Calculated properties

With r2SCAN+rVV10, we obtain for FE-phase ZrO2 (Pca21) with [Y] = 12.5% of cation sites, compensating [V_O] = 3.12% of O sites and the dopants filling consecutive cation c-planes one by one (stress-free, Zr28Y4O62 cell, single domain, axis 1 the long one and 3 along the polarization as counted from fluorite) (remark: not checked against measurements; the polar phase is strongly distorted) an elastic constant C11 of 318 GPa, an elastic constant C22 of 408 GPa, an elastic constant C33 of 402 GPa, an elastic constant C23 of 137 GPa, an elastic constant C13 of 97 GPa and an elastic constant C12 of 131 GPa.
Calculations on Gd-substituted wurtzite Al0.67Sc0.33N (12.5% cation-site substitution) (stress-free, one quasi-random Al26Sc16Gd6N48 cell, single domain) with DFT (LDA) (remark: not checked against measurements) yield an elastic constant C11 of 260 GPa, an elastic constant C12 of 154 GPa, an elastic constant C13 of 135 GPa, an elastic constant C33 of 177 GPa and an elastic constant C44 of 93 GPa.
Calculations on In-substituted wurtzite AlN (33.3% cation-site substitution) ((0001) film at +1% biaxial strain, one quasi-random Al32In16N48 cell, single domain) with DFT (LDA) (remark: not checked against measurements) yield an elastic constant C11 of 310 GPa, an elastic constant C12 of 120 GPa, an elastic constant C13 of 105 GPa, an elastic constant C33 of 309 GPa and an elastic constant C44 of 88 GPa.
Calculations on polar o-HfO2 with 6.25% of the cations replaced by Mg and 3.12% of the O sites left vacant as compensation ((001) film at +2% biaxial strain, one quasi-random Hf30Mg2O62 cell, single domain, axis 1 the long one and 3 along the polarization as counted from fluorite) with DFT (r2SCAN) (remark: not checked against measurements) yield an elastic constant C11 of 245 GPa, an elastic constant C22 of 355 GPa, an elastic constant C33 of 368 GPa, an elastic constant C23 of 109 GPa, an elastic constant C13 of 71 GPa and an elastic constant C12 of 71 GPa.
With DFT (LDA), we obtain for polar orthorhombic (Pca21) Hf0.5Zr0.5O2 with La on 6.25% of the cation sites and compensating vacancies on 1.56% of the O sites ((001) film at +1% biaxial strain, one quasi-random Hf15Zr15La2O63 cell, single domain, axis 1 the long one and 3 along the polarization as counted from fluorite) (remark: not checked against measurements) an elastic constant C11 of 343 GPa, an elastic constant C22 of 363 GPa, an elastic constant C33 of 347 GPa, an elastic constant C23 of 122 GPa, an elastic constant C13 of 112 GPa and an elastic constant C12 of 131 GPa.
Calculations on Si-doped polar orthorhombic ZrO2 (Pca2₁) with Si on 6.25% of cation sites ((001) film at -3% biaxial strain, one quasi-random Zr30Si2O64 cell, single domain, axis 1 the long one and 3 along the polarization as counted from fluorite) with DFT-PBEsol (remark: not checked against measurements) yield an elastic constant C11 of 426 GPa, an elastic constant C22 of 351 GPa, an elastic constant C33 of 343 GPa, an elastic constant C23 of 153 GPa, an elastic constant C13 of 134 GPa and an elastic constant C12 of 199 GPa.
With DFT (LDA), we obtain for polar orthorhombic (Pca21) ZrO2 with In on 6.25% of the cation sites and compensating vacancies on 1.56% of the O sites ((001) film at 0% biaxial strain, one quasi-random Zr30In2O63 cell, single domain, axis 1 the long one and 3 along the polarization as counted from fluorite) (remark: not checked against measurements) an elastic constant C11 of 383 GPa, an elastic constant C22 of 384 GPa, an elastic constant C33 of 378 GPa, an elastic constant C23 of 136 GPa, an elastic constant C13 of 129 GPa and an elastic constant C12 of 162 GPa.
Calculations on Zn/Hf co-substituted wurtzite AlN with cation-site fractions of 16.7% Zn and 16.7% Hf ((0001) film at -3% biaxial strain, one quasi-random Al32Zn8Hf8N48 cell, single domain) with DFT (LDA) (remark: not checked against measurements) yield an elastic constant C11 of 343 GPa, an elastic constant C12 of 171 GPa, an elastic constant C13 of 135 GPa, an elastic constant C33 of 329 GPa and an elastic constant C44 of 72 GPa.
Calculations on Hf0.5Zr0.5O2 (Pca2₁) ((111) film at +2% biaxial strain, one quasi-random Hf16Zr16O64 cell, single domain, axis 1 the long one and 3 along the polarization as counted from fluorite) with r2SCAN+rVV10 (remark: not checked against measurements) yield an elastic constant C11 of 318 GPa, an elastic constant C22 of 385 GPa, an elastic constant C33 of 380 GPa, an elastic constant C23 of 116 GPa, an elastic constant C13 of 83 GPa and an elastic constant C12 of 112 GPa.
With r2SCAN+rVV10, we obtain for wurtzite AlN with Mg on 8.33% of the cation sites and Hf on 8.33% of the cation sites ((0001) film at -2% biaxial strain, one quasi-random Al40Mg4Hf4N48 cell, single domain) (remark: not checked against measurements) an elastic constant C11 of 388 GPa, an elastic constant C12 of 167 GPa, an elastic constant C13 of 120 GPa, an elastic constant C33 of 360 GPa and an elastic constant C44 of 99 GPa.
With DFT (r2SCAN), we obtain for polar orthorhombic (Pca21) Hf0.5Zr0.5O2 with Gd on 6.25% of the cation sites, Ga on 6.25% of the cation sites and compensating vacancies on 3.12% of the O sites (stress-free, one quasi-random Hf14Zr14Gd2Ga2O62 cell, single domain, axis 1 the long one and 3 along the polarization as counted from fluorite) (remark: not checked against measurements) an elastic constant C11 of 329 GPa, an elastic constant C22 of 382 GPa, an elastic constant C33 of 378 GPa, an elastic constant C23 of 129 GPa, an elastic constant C13 of 107 GPa and an elastic constant C12 of 131 GPa.
Calculations on anion-substituted WZ ZnO ([Se] = 8.33% of anions) (stress-free, Zn48O44Se4 cell, single domain) with hybrid DFT (HSE06) (remark: not checked against measurements) yield an elastic constant C11 of 192 GPa, an elastic constant C12 of 107 GPa, an elastic constant C13 of 95 GPa, an elastic constant C33 of 211 GPa and an elastic constant C44 of 40 GPa.